Calculated properties

According to PBEsol, KLiNb2O6 (R3) has a formation energy from the elements of -2.6 eV/atom. According to TM, MgPt4Ni2Pd2 (Imm2) (remark: doubtful: it includes the strain energy of another functional's geometry) has a formation energy from the elements of -0.2 eV/atom. At the TM level, NiPtSi4 (P21212) shows a formation energy from the elements of -0.4 eV/atom. According to PBEsol, Mo3Co2Cu3 (P-62m) has a formation energy from the elements of 0.2 eV/atom. According to PBEsol, Ba2CaB2O6 (R-3m) has a formation energy from the elements of -2.9 eV/atom. According to SevenNet-l3i5 (machine-learned potential), Mg3LaHf2 (P4/mmm) has a formation energy from the elements of 0.2 eV/atom. According to rVV10, C4H10N2Se4 (P21/c) has a formation energy from the elements of 0.0 eV/atom. According to WC, Fe2NiZnP (P4/mmm) (remark: not the ground state; doubtful: it includes the strain energy of another functional's geometry) has a formation energy from the elements of 0.3 eV/atom. At the r²SCAN level, CoNi5Si3 (I-4m2) shows a formation energy from the elements of -0.4 eV/atom. According to vdW-DF2, La3AuO6 (P2/m) has a formation energy from the elements of -3.1 eV/atom. At the BLYP level, Au2Pb (Fm-3m) shows a formation energy from the elements of 0.2 eV/atom. When Au2Pb (MgCu2 type (C15), Fd-3m) is measured, the formation enthalpy is -1.2 kJ/mol (298 K). At the PBEsol level, Mn3Se4 (Fd-3m) shows a formation energy from the elements of -0.4 eV/atom. At the r2SCAN+D3(BJ) level, TiNbZrS3Se3 (R3) shows a formation energy from the elements of -1.4 eV/atom. According to r²SCAN, TaAgCu4 (F-43m) has a formation energy from the elements of 0.1 eV/atom. According to MACE-MPA-0 (machine-learned potential), BaHgBi (P63/mmc) has a formation energy from the elements of -0.6 eV/atom. At the r2SCAN+D3(BJ)-ATM level, Ta2IrAl5 (C2/m) shows a formation energy from the elements of -0.3 eV/atom. At the MACE-MPA-0 (machine-learned potential) level, PtAg7 (Fm-3m) shows a formation energy from the elements of 0.0 eV/atom. At the r²SCAN level, Cr2P2O7 (P21/c) shows a formation energy from the elements of -2.3 eV/atom. According to r2SCAN+rVV10, Fe2Ir4GaAl (P4/mmm) has a formation energy from the elements of -0.5 eV/atom. At the MACE-MPA-0 (machine-learned potential) level, Fe5Pt4Mn (Pmmm) shows a formation energy from the elements of -0.2 eV/atom. At the RPA@r2SCAN level, AgSc2CSn (P4/mmm) shows a formation energy from the elements of -0.4 eV/atom. At the r²SCAN level, CoNiGa2 (P4/mmm) (P4/mmm order with 11% unlike pairs) shows a formation energy from the elements of -0.3 eV/atom. According to MACE-MPA-0 (machine-learned potential), In4AlSb2As3 (R3m) has a formation energy from the elements of -0.2 eV/atom. At the PBEsol level, LaCoPdSb2 (P4/nmm) shows a formation energy from the elements of -0.8 eV/atom.